Simulation summary

Task: estimate the r2SCAN+rVV10 result for the PtCoO₂(11−20) (delafossite structure)/Nb(110) interface.
Answer: film–substrate separation 1.72 angstrom

Task: estimate the r2SCAN+rVV10 result for the C(0001) (graphite structure)/Mo(110) interface.
Answer: film–substrate separation 2.12 angstrom

Q: What does r2SCAN+rVV10 give for the Li₂CO₃(001) (zabuyelite structure)/Cu₃Au(111) interface?
A: The film–substrate separation is 2.55 angstrom.

Task: estimate the r2SCAN+rVV10 result for the Pb-terminated PbTiO₃(100) (tetragonal perovskite structure)/Co(0001) interface.
Answer: film–substrate separation 2.30 angstrom